hydroxylated (010) surface of β-Ga2O3 with OH densities of 5.8 nm⁻² (terminal) and 5.8 nm⁻² (bridging), surface O atom (bonded to H and Ga, and to Zr of the adsorbate; 0.2 Å below the adsorbate-free surface's top heavy atom; one of 2 alike) beside the adsorbed product of the step O-H* + ZrCl4 → O-ZrCl3* + HCl, adsorbate coverage of 0.73 per nm²; r²SCAN on r²SCAN+rVV10 geometries (remark: the product may have lower forms); Q_Bader of O (ground state) -1.27 e; Bader charge on core-ionised O, counting the hole's positive charge -0.86 e
Al8SbAs7 (No. 216), Cu_Al, ordered alloy, 16e site, first shell of 3 As and 1 Sb atoms, mean neighbour distance 2.49 Å; r²SCAN (remark: the spin is unsure; this charge state isn't settled); Cu local moment for q = 0 (PAW sphere) 0.30 μ_B
iridium monosilicide (No. 62), Ru_Ir, chemical potentials bounded by the elemental phases or spontaneous vacancy formation, competing compounds not considered; optB86b-vdW on r²SCAN geometries (remark: not checked against measurements); dissolution energy of Ru from bulk Ru (Ir-rich) 0.37 eV; dissolution energy of Ru from bulk Ru (Si-rich) -0.93 eV
free-standing 6-cation-layer film of hexagonal P-3m1 La2O3 with (0001) faces, orientation referred to a 3.9 × 3.9 × 6.1 Å cell, 2×2 in-plane repeat, clean slab, 1 Y replacing La per 53 Å² lateral cell, dopants in the central slab layers; one-shot HSE06 on r²SCAN+rVV10 orbitals and geometries (remark: not checked against measurements); solution energy (taking up bixbyite Y2O3 and giving off hexagonal La2O3) 0.455 eV per Y
amorphous InGaZnO_x (In/Ga/Zn molar ratio 2/3/1), Ga atom (with a share of the trapped electrons; neighbours O at 1.84, 1.88 and 1.88 Å; nearest metal In at 2.51 Å; 3.6 Å from the defect) at interstitial H (charge -1; as a hydroxyl; nearest metals Zn at 2.3 Å, Zn at 2.4 Å, In at 2.6 Å, Ga at 2.6 Å and Ga at 2.7 Å); r²SCAN (remark: such values missed their lab check; a learned potential made the glass; metals trap two of the electrons, and in HSE06 such forms are almost never as stable as charge +1; includes a lasting rearrangement of the glass); ⁷¹Ga QCC (C_Q) -10.1 MHz; electric field gradient asymmetry parameter 0.30
reaction Rh(MeCp)(chd)* → Rh(chd)* + (MeCp)* on Rh(100), chd: 1,3-cyclohexadiene; optB88-vdW//rev-vdW-DF2 (remark: the same calculation in rev-vdW-DF2 missed its lab check; the path may rise further; only an estimate, as no saddle converged); transition-state energy referenced to the vapor-phase reactant -1.55 eV
substitutional Ta on the Ru site in amorphous Ru72B28, averaged over the different sites; RPBE on r²SCAN geometries (remark: not checked against measurements; a learned potential made the glass; some hops differ from the host atom's; only 2 sites gave a value; sites were chosen for an easy hop of the host's atom); energy gained on bringing a Ru vacancy from far away to a neighbouring site 0.19 eV
clean Si(111)-2×2 with adatoms, reaction PCl3(g) → PCl2* + Cl* (dissociative adsorption; PCl2 goes to the Si adatom and Cl to the Si rest atom) at an adatom and the nearest rest atom (bare Si and bare Si), 1.54 nm² cell; r²SCAN+rVV10; zero-point vibrational energy (ZPVE) correction to the barrier height, measured from the adsorbed state 0.02 eV; zero-point energy correction to the transition-state energy relative to the separated reactants 0.03 eV; ZPE contribution to the adsorption energy of the precursor state before reaction 0.01 eV; ZPE contribution to the overall reaction energy, from the separated reactants to the product 0.05 eV
InGaZnO4 (P2/m), Al on Ga's site next to a vacancy of Ga, with its cations ordered, net spin 0 μB at charge -1 and 1 μB at charge -2, in a metastable form at charge -1; HSE (remark: one charge is never the lowest (negative U); a lower electronic state was found; such values missed their lab check); PL band width W(0 K) for electron capture by the -1 state 0.38 eV
tungsten disilicide (No. 139), He at a vacancy trap on the Si sublattice, He coordinated by 9 Si and 5 W; r²SCAN; QTAIM atomic charge q(He) -0.12 e; Bader atomic volume of helium 4.8 Å^3
SiH2I2/chlorinated rutile-TiO2(110) (Cl_t 2.6 nm⁻², Cl_br 2.6 nm⁻²), 0.87 intact molecules per nm²; rev-vdW-DF2//r²SCAN+rVV10 (remark: not checked against measurements; depends on the slab's thickness); adsorption energy (negative if bound) -0.69 eV
amorphous indium gallium oxide with an atomic In:Ga ratio of 2:1, O atom (bonded to 2 In and 1 Ga; 3.46 Å from the defect) at interstitial H (charge -1; as H on metal; nearest metals Ga at 1.6 Å, In at 2.5 Å, In at 2.8 Å, In at 3.0 Å and Ga at 3.2 Å); r²SCAN (remark: such values missed their lab check; a learned potential made the glass; usually not the lowest form at this charge); oxygen-17 quadrupolar coupling C_Q 3.68 MHz; electric field gradient asymmetry parameter 0.12
HZO (No. 7), Al_Hf–N_O center, polar orthorhombic phase, Hf and Zr in alternate (001) planes, charge +3, at a 3-fold site of O, C1 symmetry, local vibrational mode: the highest of 2; r²SCAN; fraction of the mode's kinetic energy localized on the defect's N atom 0.58; normalized kinetic energy distribution (KED) weight in the mode for a neighboring O atom 1.34 Å away from the defect's N 0.26; normalized kinetic energy distribution (KED) weight in the mode for a neighboring O atom 1.35 Å away from the defect's N 0.15
clean amorphous Al2O3 surface, surface Al atom (bonded to 4 O, and to O of the adsorbate; 1.1 Å below the adsorbate-free surface's top heavy atom) beside intact adsorbed acetic acid, adsorbate coverage of 0.90 per nm²; HSE06 ΔSCF on r²SCAN+rVV10 geometries (remark: one small patch, and a learned potential made the glass; its calibration, in a metal, may not carry over; at best metastable, as a reacted form is lower); E_B(Al 2p3/2) (adsorbate-free surface E_vac = 0, calibrated to one experimental line) 80.35 eV
NbN (P-6m2), Ca migration by the vacancy mechanism, on Nb's site, paired with a vacancy of Nb, rich limits set by the pure elements or spontaneous vacancies, ignoring other compounds; RPBE on r²SCAN geometries (remark: the same calculation in r2SCAN missed its lab check; a structure wasn't relaxed in its final electronic state; diffusion in real samples may be far faster); activation energy of diffusion with equilibrium vacancies, Nb-rich 5.25 eV; activation energy of diffusion with equilibrium vacancies, N-rich 3.34 eV
nickel monosilicide (No. 62), freestanding [010]-oriented nanowire, 2.04 nm in diameter,, modeled as a periodic Ni46Si46 cell of 92 atoms; r²SCAN; density of states at the Fermi level 0.402 states/(eV atom)
the gas-phase dissociative electron attachment e⁻ + Te(NHMe)(NEtMe) → Te(NHMe)⁻ + NEtMe; r²SCAN-D4//ωB97X-D3(BJ) (remark: not checked against measurements); thermochemical threshold at 0 K 0.03 eV
initially bare W(110), then modified (added F: 7.1 per nm²), recoil ejection of WF2 from the surface, kick along the outward normal to the group WF2 as a whole with ligands that it shared with its neighbours, which has 10 W-W and 3 F-W bonds to the surface and whose W lies 1.55 Å below the highest atom, 0.85 nm² cell at 0 K, one trajectory after a recoil of 12.25 eV; r²SCAN molecular dynamics; potential energy gained by the system at time 184.49 fs 9.44 eV; potential energy gained by the system at time 236.79 fs 9.83 eV; potential energy gained by the system at time 302.17 fs 9.74 eV
4H-silicon carbide, K_C, 4H polytype, hexagonal carbon site, q = +1, 2 unpaired spins, without phonon-carrier scattering, defect density 1e20 cm⁻³, orientation-averaged; r²SCAN + T-matrix and Boltzmann transport (remark: this method missed its lab check on dopants that give free carriers; the defect's scattering is probably a little low; leaves out scattering by the defect's spin or reorientation); k_L (T = 300 K, boundary scattering length 20 nm) 23.7 W/m-K; k_L (T = 300 K, boundary scattering length 100 nm) 49.0 W/m-K; k_L (T = 300 K, boundary scattering length 1000 nm) 82.8 W/m-K
reaction AlH3(N(CH3)3)* → AlH2(N(CH3)3)* + H* on Al-terminated Al3Ta(110) precovered with 8.6 CH3O per nm², lateral cell area: 1.4 nm²; optB88-vdW//rev-vdW-DF2 (remark: the same calculation in rev-vdW-DF2 missed its lab check on clean surfaces' barriers; an adsorbed state may be short-lived; it may split as it lands; the layer has a lower arrangement that the search missed; the surface itself rearranges; the layer rearranges into a higher form than its reference, and a lower one may exist; only an estimate, as no saddle converged); intrinsic activation energy of the surface step, from the adsorbed reactant 0.41 eV
the reaction Co(acac)2* → Co(acac)* + acac* on Si-terminated CoSi2(111) precovered with 5.4 Cl per nm², 1.49 nm² cell, acac: acetylacetonate; rev-vdW-DF2 (remark: a lower path may have been missed; DFT didn't follow the whole path); length of the breaking Co-O bond in the transition state 2.15 angstrom; magnitude of the imaginary vibrational wavenumber at the saddle point, slab kept rigid 68 cm-1; net atomic Bader charges summed over the adsorbate in the transition state -0.96 e; ZPE correction to the forward barrier -0.05 eV
bare Ir(111), band of the symmetric Ru-C stretch of CH bonded to two C and Ru (one mode per cell) at the reacting site after the step RuCp2 → Ru(C5H5)* + C5H5*, 1.0 nm² cell; rev-vdW-DF2 (remark: the product may have lower forms); average length of the stretching bonds 2.242 angstrom
V_O in a-In-Y-O (In:Y = 5:1), averaged over sites, Fermi level at E_C, chemical potential from ½O2; r²SCAN (remark: a learned potential made the glass; not checked against measurements; some of its traps are shallow in r2SCAN, and may ionise in a larger cell; at some sites another trap is over 1 eV lower); formation energy at charge 0 3.85 eV
baddeleyite (zirconium oxide), Y_Zr–H_i center, charge +1, spin 1/2, about C1 symmetry, nucleus: H with 1 O at 0.98 Å and 1 Zr at 2.35 Å, part of the defect, 2.93 Å from the atom with the most spin; HSE (remark: a lower, rearranged state exists); isotropic hyperfine constant a of the ¹H nucleus -0.29 MHz; ¹H anisotropic hyperfine constant b (A∥ = a + 2b) 1.94 MHz; Voronoi spin population of the atom -0.001 electrons
amorphous InGaZnO_x (In/Ga/Zn molar ratio 2/1/3), O atom (bonded to 1 In, 1 Ga and 2 Zn; 3.58 Å from the defect) at an O vacancy holding one H (charge -1; as H on metal; the missing O was bonded to 2 In and 2 Zn; nearest metals Zn at 1.5 Å, In at 1.7 Å, Zn at 2.1 Å, In at 2.5 Å and In at 3.5 Å); LAK on r²SCAN geometries (remark: such values missed their lab check; a learned potential made the glass; it may ionize in a larger cell; metals trap two of the electrons, and in HSE06 such forms are almost never as stable as charge +1); oxygen-17 quadrupolar coupling C_Q 2.52 MHz
CuAu (No. 123), (110) cleavage, L10-ordered, one face Cu-terminated and the other Au-terminated, cut across a 1.42 Å interplanar gap; r²SCAN (remark: not checked against measurements); relaxed W_sep (1×1 cell, total for the two surfaces) 2.71 J/m^2; unrelaxed cleavage energy (total for both faces) 2.92 J/m^2; maximum traction under rigid separation 17.2 GPa; displacement jump at peak traction 0.7 angstrom; unrelaxed cleavage energy per broken bond 0.31 eV
additional F atom in a-W4N, mean of the per-cell values; r²SCAN on a learned potential's geometries (remark: a learned potential made the glass; too high, as those sites weren't relaxed in DFT); median energy of its other sites above the most stable 2.76 eV
zinc blende GaN co-doped with 16.7% Be and 16.7% Zr on the cation sites, zero stress, one Ga32Be8Zr8N48 special quasirandom structure (SQS); GGA-PBEsol (remark: not checked against measurements); lattice parameter a 4.492 angstrom
Sb-doped Σ11 (332)[1-10] symmetric tilt grain boundary in bcc Mo, solute swapped for a Mo atom 2.5 Å from the plane of the boundary, one per 0.93 nm² of boundary area; r²SCAN (remark: this method missed its lab check); dopant or impurity segregation energy, bulk Mo substitutional site as zero (negative if trapped) -0.67 eV
wurtzite aluminum nitride, Li_Al–S_N center, charge 0, spin 1/2, about Cs symmetry, nucleus: N with 4 Al at 1.89 to 1.90 Å, 2.87 Å from the atom with the most spin, mean of 2 alike; r²SCAN on HSE06 geometries (remark: in a test radical the isotropic part was over 25% off the all-electron value); a_iso(¹⁴N) 5.03 MHz; ¹⁴N dipolar HFCC A_dip (A∥ = A_iso + 2A_dip) 3.08 MHz
3C-SiC (F-43m) with Se on 3.12% of the C sites (1.5×10²¹ cm⁻³), periodic array of neutral dopants, at the undoped r2SCAN lattice, no spin-orbit coupling; TASK on r²SCAN geometries (remark: not checked against measurements); VBM shift upon doping, with host-core alignment -0.088 eV; spectral weight retained by the valence band edge 99 %; Se character of the VBM 3.0 %; host-core-aligned shift of the conduction band minimum (CBM) with doping -0.249 eV; remaining spectral weight at the bottom of the conduction band 99 %; CBM weight on Se 2.8 %
La/Ta-codoped Hf0.5Zr0.5O2 in the antipolar Pbca phase, 6.25 cation% La and 6.25 cation% Ta, ε_xx = ε_yy = 0% referred to the polar phase's (001) plane, this phase's own lowest-energy orientation, one SQS realization, Hf14Zr14La2Ta2O64; GGA-PBEsol (remark: not checked against measurements); ΔE relative to the polar Pca2_1 film -11.7 meV per formula unit